Within PET-OMat-S (machine-learned potential), InGeSb2 (R-3m) is found to have a bulk modulus of 50 GPa. Ti3Mn2Fe (P4/mmm) was studied in MACE-MPA-0 (machine-learned potential), where its bulk modulus equals 175 GPa. Within PBEsol, CaAg2In (Fm-3m) is found to have a bulk modulus of 65 GPa. Within PET-MAD-S 1.6 (machine-learned potential), PtAgCu2 (I4/mmm) is found to have a bulk modulus of 153 GPa. Within PET-MAD-S 1.6 (machine-learned potential), CdHg4Te5 (R3m) is found to have a bulk modulus of 38 GPa. AlGa4P4Sb (R3m) was studied in PET-MAD-S 1.6 (machine-learned potential), where its bulk modulus equals 71 GPa. Within PET-OMat-S (machine-learned potential), Ti2VCN2 (Cm) is found to have a bulk modulus of 258 GPa. TiCo4Cu3 (I4/mmm) was studied in PBEsol, where its bulk modulus equals 192 GPa. Within PBEsol, AgAu2Cu9 (P-3m1) is found to have a bulk modulus of 165 GPa. Within PBEsol, BaBSe3 (P1) is found to have a bulk modulus of 25 GPa. Within MACE-MPA-0 (machine-learned potential), W8Al3C (P422) is found to have a bulk modulus of 326 GPa. Within PBEsol, Ti4Fe (I4/m) is found to have a bulk modulus of 139 GPa. Within PBEsol, SrPbV2O8 (P-3) (remark: doubtful: two programs disagree under PBEsol) is found to have a bulk modulus of 14 GPa. In4Al2NSb3As2 (Pm) was studied in PET-OMat-S (machine-learned potential), where its bulk modulus equals 49 GPa. Within MACE-MPA-0+D3(BJ) (machine-learned potential), Cu2In2SO3 (Cm) (remark: doubtful: the cells may differ in a second way, such as a distortion that only some of them made, so their differences needn't come from the stated change) is found to have a bulk modulus of 90 GPa. Within rVV10, Sn6SiO8 (F-43m) is found to have a bulk modulus of 41 GPa. Within PET-OMat-S (machine-learned potential), ZnAlAsTe (R3m) is found to have a bulk modulus of 53 GPa. SrCd5 (P6/mmm) was studied in HSE06, where its bulk modulus equals 36 GPa. Within PBEsol, V7Pt (I4/mmm) is found to have a bulk modulus of 221 GPa. Cs2NaTa3O9 (P-3m1) was studied in MACE-MPA-0 (machine-learned potential), where its bulk modulus equals 174 GPa. ZnYGaSe2STe (P1) was studied in PBEsol, where its bulk modulus equals 38 GPa. Within PBEsol, Li2AgAsS4 (I-42m) is found to have a bulk modulus of 41 GPa. Within PET-OMAD-S (machine-learned potential), Ru3CuAl2 (P3m1) is found to have a bulk modulus of 187 GPa. ScIn2AlN4 (I-4) was studied in r²SCAN, where its bulk modulus equals 157 GPa. MoRu7 (Cmm2) was studied in PET-OMat-S (machine-learned potential), where its bulk modulus equals 284 GPa. Within r²SCAN, KBaSb (P6_3/mmc) is found to have a bulk modulus of 23 GPa. Within PET-OMat-S (machine-learned potential), Zn2N (Pnnm) is found to have a bulk modulus of 106 GPa. Within SevenNet-l3i5 (machine-learned potential), ZnCuIr4Sn4 (C2/m) is found to have a bulk modulus of 135 GPa. Within PET-OMAD-S (machine-learned potential), HgZn3S3Se (R3m) is found to have a bulk modulus of 67 GPa. MgCdSi2Sb4 (I-4) was studied in PET-OMAD-S (machine-learned potential), where its bulk modulus equals 47 GPa. SrCu4P2 (R-3m) was studied in PBEsol, where its bulk modulus equals 101 GPa. Within GFN1-xTB (tight binding), Ag7Si (Fm-3m) is found to have a bulk modulus of 115 GPa.